Simulation summary

With r²SCAN+rVV10, we obtain for K2CuMnSe4 (Fddd, orthorhombic) a Mn–Se nearest-neighbor distance of 2.28 Å, a Cu–Se nearest-neighbor distance of 2.39 Å and a K–Se nearest-neighbor distance of 3.37 Å. With r²SCAN+rVV10, we obtain for La8As3Te4S (R-3m, rhombohedral) a stiffness coefficient c11 of 113 GPa, a stiffness coefficient c12 of 33.7 GPa, a stiffness coefficient c13 of 51.8 GPa, a stiffness coefficient c33 of 97.9 GPa, a stiffness coefficient c44 of 55.2 GPa and a stiffness coefficient c14 of -23.8 GPa. With r²SCAN, we obtain for La4NiZn (F-43m, cubic) a CIELAB lightness of 85, an a* of -1, a colour coordinate b* of 6 and a C* (CIELAB color) of 6. With r²SCAN, we obtain for Y2MnCuC (P4/mmm, tetragonal) a maximum sphere-projected spin moment of 2.90 μB.